DFT results

ordered In0.8Ga0.2Te (100) [C2/m] (12.4 Å film) was studied in DFT (PBEsol), where its DOS near E_F (about ±0.2 eV) equals 0.381 states/eV per atom.
Within DFT-LDA, a 2D slab of ClY [R-3m] (3 layers) is found to have a DOS near E_F (about ±0.2 eV) of 1.502 states/eV per atom.